First-principles data

Task: estimate the HISS+SOC result for a freestanding sheet of GaBNP (#12) (2 layers) (remark: doubtful: the k-points may have missed a band edge, or a crossing of bands).
Answer: calculated band gap 2.6 eV

Task: estimate the BEEF-vdW result for CsTlCu₂Ti₂Se₆ (#6).
Answer: median energy of the optical transitions 2.405 eV

Task: estimate the PBEsol result for the (100) surface of intermetallic Mn₃Ga₂Al (#65) (7.6 Å film).
Answer: work function 4.5 eV

Task: estimate the r2SCAN result for the (100) surface of intermetallic Pd₈CuIn₂ (#12) (6.7 Å film).
Answer: surface energy 1.5 J/m2

When bulk CdTe (F-43m) is measured, the band gap is 1.56 eV (bulk).
Task: estimate the PBEsol result for the (100) surface of cadmium telluride (CdTe) (#136) (11.9 Å film).
Answer: calculated band gap 1.3 eV

Task: estimate the HSE06 result for a slab cut parallel to the (110) plane of intermetallic CaPtZn₃ (about 10 Å thick ({112} on the underlying tetragonal axes), with Li for the outermost Ca) (remark: doubtful).
Answer: work function 4.2 eV

Task: estimate the rVV10 result for the neutral oxygen interstitial (Oᵢ) in titanium molybdenum sulfide (TiMo₃S₈) (#25) (24-atom cell).
Answer: density of states within about 0.4 eV of the Fermi level 0.251 states/eV per atom

Task: estimate the r2SCAN+SOC result for the (110) surface of Nb4VRu (P4/mmm) (11.2 Å film).
Answer: surface energy 2.5 J/m2

Task: estimate the HSE06 result for the (11-20) surface of CoCu (R-3m) (7.4 Å film).
Answer: density of states within about 0.2 eV of the Fermi level 0.253 states/eV per atom, spin polarisation near the Fermi level 7.41 % and largest spin moment on one atom 2.172 μB

Q: What does AM05 give for iodine incorporated on the chlorine sublattice (I_Cl) (12-fold site) in barium strontium chloride (Ba₂SrCl₆) (#189) (1 in 36) (remark: doubtful: it includes the strain energy of another functional's geometry)?
A: The substitution energy is 1.7 eV.

Q: What does r2SCAN give for a neutral mercury monovacancy (V_Hg) (next to 3 Se and 1 Te) in Cd₄Hg₂Se₅Te (#8) (36-atom cell, from the pure elements) (remark: doubtful)?
A: The defect formation energy is 2.1 eV.

Task: estimate the vdW-DF3-opt2 result for Zr₂Te₃Se (#8).
Answer: density of states within about 0.4 eV of the Fermi level 0.305 states/eV per atom and energy of mixing from ZrTe2 and ZrSe2 in the C2/m structure -8.516 meV/atom

Task: estimate the PBEsol+DMFT result for NiBi4 (P4/nbm).
Answer: largest lasting moment of a d shell in the paramagnet 0.047 μB, largest instantaneous moment of a d shell 0.981 μB and mass enhancement of the quasiparticles 1.105

Task: estimate the PBEsol result for the (110) surface of intermetallic V₂MoMn (#216) (8.3 Å film).
Answer: work function 4.8 eV

Q: What does PBEsol give for intermetallic V₂CoNi₃ (#5)?
A: The energy of formation is -0.2 eV/atom.

Q: What does PET-MAD-S 1.6 (machine-learned potential) give for intermetallic ScPt₂In (#123)?
A: The elastic constant C44 is 52.34 GPa and the Poisson's ratio (Hill average) is 0.388.

Q: What does HSE06 give for MgCd₆SeTe₆ (#160)?
A: The calculated widest gap near the Fermi level is 1.561 eV and the calculated gap between filled and empty levels is 1.561 eV.

Q: What does PET-OMat-S (machine-learned potential) give for the (001) surface of potassium thallium vanadium selenide (K₂TlVSe₄) (#121) (19.1 Å film)?
A: The surface energy is 0.1 J/m2.

Q: What does r2SCAN give for the (100) surface of intermetallic BaPtNiAl₅ (#44) (8.2 Å film)?
A: The surface energy is 1.3 J/m2.

Task: estimate the LDA result for carbon incorporated on the nitrogen sublattice (C_N) (next to 1 Ge and 3 Si) in ZrGe₂Si₃N₈ (#44) (1 in 16).
Answer: net spin moment of the cell 0.951 μB and largest spin moment on one atom 0.158 μB

Q: What does r2SCAN give for a neutral nitrogen monovacancy (V_N) in hafnium gallium nitride (Hf₃GaN) (#63) (30-atom cell)?
A: The density of states within about 0.4 eV of the Fermi level is 0.531 states/eV per atom.

Q: What does PBEsol give for copper incorporated on the platinum sublattice (Cu_Pt) in MnP-type PtSi (1 in 16)?
A: The substitution energy is 1.5 eV.

Q: What does HSE06 give for the (100) surface of GeSc₂Te₄ (#119) (5.8 Å film)?
A: The ionization energy is 5.2 eV.

Task: estimate the HSE06 result for Cu₂CdSiTe₄ (#42) (remark: doubtful: a label or description may not fit the structure that was computed).
Answer: lattice constant a 8.712 Å and lattice constant b 8.715 Å

Task: estimate the BEEF-vdW result for strontium calcium zinc silicide (SrCaZn₂Si₂) (#164).
Answer: density of states within about 0.2 eV of the Fermi level 0.216 states/eV per atom

Task: estimate the r2SCAN result for Ag substituting for Pt (10-fold site) in MoPt2Si3 (Pmc21) (1 in 8).
Answer: lattice constant a 3.475 Å, lattice constant b 9.256 Å, lattice constant c 5.530 Å, mean distance from the doped site to its 10 nearest neighbours 2.707 Å and change in volume per atom 0.739 %

Task: estimate the r2SCAN+SOC result for CsRbPdS2 (Imm2).
Answer: mean electron mass 1.10 m_e

Task: estimate the rVV10 result for gold incorporated on the niobium sublattice (Au_Nb) in 1T-NbS₂ (#164) (1 in 9).
Answer: density of states within about 0.4 eV of the Fermi level 0.540 states/eV per atom

Task: estimate the EAM (force field) result for the (101) surface of intermetallic Ta₄W₅ (#139) (12.1 Å film).
Answer: surface energy 2.7 J/m2

Q: What does HSE06 give for a slab cut parallel to the (100) plane of intermetallic BaPtGa₃ (about 11 Å thick, with Ge for the outermost Ga)?
A: The density of states within about 0.2 eV of the Fermi level is 0.438 states/eV per atom.

Q: What does HISS give for Ni substituting for Co (site 7 of 7) in Co7Cu3 (P3m1) (14.3% Ni) (remark: doubtful: the cell isn't fully relaxed)?
A: The density of states within about 0.4 eV of the Fermi level is 0.312 states/eV per atom, the spin polarisation near the Fermi level is -28.17 %, the net spin moment of the cell is 11.96 μB and the largest spin moment on one atom is 2.136 μB.

Q: What does sX-LDA give for the (112̄0) surface of strontium palladium telluride (SrPdTe) (#187) (4.6 Å film)?
A: The calculated band gap is 1.6 eV.